{"compound": "cubic yttrium sesquioxide", "space_group": "Ia3̄", "system": "H-H pair (Hᵢ–Hᵢ), charge -1, spin 1/2, about C3 symmetry, nucleus: H with 6 O at 2.40 to 2.54 Å and 4 Y at 2.45 to 2.49 Å, part of the defect and with the most spin", "method": "PBEsol on HSE06 geometries", "remark": "this charge is never the stable one", "isotropic ¹H hyperfine coupling a [MHz]": 920, "axial ¹H hyperfine coupling b (A∥ = a + 2b) [MHz]": 0.77, "net spin on the atom (in its Voronoi cell) [electrons]": 0.526}
{"compound": "h-boron nitride", "system": "Si-H pair (Si_B–Hᵢ), at the measured lattice, charge +1, spin 1/2, about Cs symmetry, nucleus: H with 1 N at 1.03 Å, part of the defect, 2.24 Å from the atom with the most spin", "method": "PBEsol on HSE06 geometries", "remark": "this charge is never the stable one", "isotropic ¹H hyperfine coupling a [MHz]": 26.6, "axial ¹H hyperfine coupling b (A∥ = a + 2b) [MHz]": 3.03, "net spin on the atom (in its Voronoi cell) [electrons]": 0.021}
{"compound": "monoclinic gallium sesquioxide", "system": "Fe-H pair (Fe_Ga–Hᵢ), charge 0, spin 2, on the Ga site with 6 O at a mean 2.00 Å, about C1 symmetry, nucleus: H with 1 O at 0.99 Å, part of the defect, 3.01 Å from the atom with the most spin", "method": "DD-PBE0 on HSE06 geometries", "isotropic ¹H hyperfine coupling a [MHz]": 1.34, "axial ¹H hyperfine coupling b (A∥ = a + 2b) [MHz]": 2.88, "net spin on the atom (in its Voronoi cell) [electrons]": 0.004}
{"compound": "3C-SiC", "space_group": "F-43m", "system": "B on C's site next to interstitial H, 3C polytype, charge +1, spin 1/2, about C2v symmetry, nucleus: H with 1 B at 1.18 Å and 2 Si at 1.72 Å, part of the defect, 1.18 Å from the atom with the most spin", "method": "r²SCAN on HSE06 geometries", "remark": "probably depends on the cell's size", "isotropic ¹H hyperfine coupling a [MHz]": -10.3, "axial ¹H hyperfine coupling b (A∥ = a + 2b) [MHz]": -3.85, "net spin on the atom (in its Voronoi cell) [electrons]": 0.009}
{"compound": "wurtzite AlN", "space_group": "P63mc", "system": "Sc on Al's site next to interstitial H, charge 0, spin 1/2, about Cs symmetry, nucleus: H with 2 Al at 2.01 Å, 1 Sc at 2.03 Å and 3 N at 2.09 to 2.15 Å, part of the defect and with the most spin", "method": "DD-PBE0 on HSE06 geometries", "remark": "this charge is never the stable one", "isotropic ¹H hyperfine coupling a [MHz]": 1086, "axial ¹H hyperfine coupling b (A∥ = a + 2b) [MHz]": 2.35, "net spin on the atom (in its Voronoi cell) [electrons]": 0.523}
{"compound": "θ-aluminum(III) oxide", "system": "vacancy-H pair (Va_Al–Hᵢ), charge +1, spin 3/2, on the Al site with 4 O at a mean 1.77 Å, about Cs symmetry, nucleus: H with 1 O at 0.96 Å, part of the defect, 6.31 Å from the atom with the most spin", "method": "DD-PBE0 on HSE06 geometries", "isotropic ¹H hyperfine coupling a [MHz]": 0.00, "axial ¹H hyperfine coupling b (A∥ = a + 2b) [MHz]": 0.89, "net spin on the atom (in its Voronoi cell) [electrons]": 0.000}
{"compound": "hexagonal La2O3", "space_group": "P-3m1", "system": "Ge on La's site next to interstitial H, charge +1, spin 1/2, about Cs symmetry, nucleus: H with 1 O at 0.98 Å and 4 La at 2.88 to 2.91 Å, part of the defect, 2.31 Å from the atom with the most spin", "method": "r²SCAN on HSE06 geometries", "remark": "this charge is never the stable one", "isotropic ¹H hyperfine coupling a [MHz]": -2.96, "axial ¹H hyperfine coupling b (A∥ = a + 2b) [MHz]": 11.7, "net spin on the atom (in its Voronoi cell) [electrons]": 0.099}
{"compound": "HfZrO₄ (hafnium zirconate)", "space_group": "Pc", "system": "W-H pair (W_Hf–Hᵢ), polar orthorhombic phase, Hf and Zr in alternate (001) planes, charge +1, spin 1, about C1 symmetry, nucleus: H with 1 O at 0.97 Å, 1 W at 2.41 Å and 1 Zr at 2.41 Å, part of the defect, 2.41 Å from the atom with the most spin", "method": "r²SCAN on HSE06 geometries", "isotropic ¹H hyperfine coupling a [MHz]": 5.82, "axial ¹H hyperfine coupling b (A∥ = a + 2b) [MHz]": 4.48, "net spin on the atom (in its Voronoi cell) [electrons]": 0.016}
{"compound": "alpha-quartz germanium(IV) oxide", "system": "F-H pair (F_O–Hᵢ), charge +1, spin 1/2, about C1 symmetry, nucleus: H with 1 O at 0.99 Å, part of the defect, 2.47 Å from the atom with the most spin", "method": "r²SCAN on HSE06 geometries", "remark": "this charge is never the stable one", "isotropic ¹H hyperfine coupling a [MHz]": 9.89, "axial ¹H hyperfine coupling b (A∥ = a + 2b) [MHz]": 4.33, "net spin on the atom (in its Voronoi cell) [electrons]": 0.010}